Simulation summary

According to HSE06@PBE, a neutral sulfur monovacancy (next to 2 Bi and 1 Sb) in a sheet of BiSb3S3Te3 (periodic cell with 20 atoms) (remark: doubtful) has an E_vac − E_CBM of 4.17 eV. At the PBE level, the (11-20) surface of PbCdSeTe (R3m) (6.5 Å film) shows an E_vac − E_CBM of 3.34 eV.